Calculated properties

When BiNa₂KBr₆ (R3, rhombohedral) is calculated with revTPSS, the hole mass (harmonic mean over directions) is 3.453 m_e.